| Compound | Space group | Theory | Theoretical smallest direct gap [eV] |
|---|---|---|---|
| Zn2SSe | P3m1 | GW (G0W0 from PBEsol) | 2.231 |